First-principles data

α-quartz SiO$_2$ (P3$_2$21), sulfur-oxygen pair (S$_{\mathrm{O}}$–O$_{\mathrm{i}}$), charge +1, spin 1/2, about C1 symmetry, nucleus: Si with 3 O at 1.57 to 1.59 Å and 1 S at 2.17 Å, 2.17 Å from the atom with the most spin by r²SCAN on HSE06 geometries (remark: the isotropic part lacks core polarization) => isotropic HFCC of ²⁹Si 21.4 MHz, anisotropic part b of the silicon-29 hyperfine interaction (where A∥ = a + 2b) 0.67 MHz